{"formula": "BiSbSeTe2", "case": "sheet, +3% uniaxial strain along a shortest lattice vector", "xc": "DFT-PBE", "ionisation energy [eV]": 5.19}
{"formula": "GeSb2SeTe3", "case": "sheet", "xc": "DFT (LDA)", "remark": "doubtful", "ionisation energy [eV]": 5.84}
{"formula": "Ge4NH4Cl", "case": "sheet", "xc": "DFT-PBE", "remark": "doubtful", "ionisation energy [eV]": 4.47}
{"formula": "SnGeBi4Te8", "case": "atomically thin sheet", "xc": "DFT-PBE", "remark": "doubtful", "ionisation energy [eV]": 5.18}
{"formula": "molybdenum ditelluride (MoTe2)", "case": "atomically thin sheet", "xc": "DFT (LDA)", "ionisation energy [eV]": 5.15}
{"formula": "boron phosphide (BP)", "case": "atomically thin sheet", "xc": "PW91", "ionisation energy [eV]": 5.14}
{"formula": "LiO4Br", "case": "sheet, on the lattice of LiO4I", "xc": "PBE0@PBE", "ionisation energy [eV]": 10.00}
{"formula": "MoWO6", "case": "atomically thin sheet, uniaxial strain εyy = +2%, y in-plane and ⊥ shortest lattice vector", "xc": "DFT-PBEsol", "remark": "doubtful", "ionisation energy [eV]": 8.71}